Calculated properties

formula, symmetry, functional, relative energy vs. the C2/m polymorph [meV per atom]
gallium(III) oxide, "P6_3/mmc, hexagonal", DFT (r2SCAN), 82.11